PBEsol run on Nb5VRhNi (space group Pmm2) finished: density = 8.933 g/cm³, mean distance to the nearest neighbour = 2.559 Å, lattice constant a = 5.019 Å, lattice constant b = 5.038 Å, lattice constant c = 4.977 Å, mean distance from the Nb site to its 14 nearest neighbours = 2.913 Å